Sn2ZnCa2 (C2/m, monoclinic); r2SCAN; C46: 1.0 GPa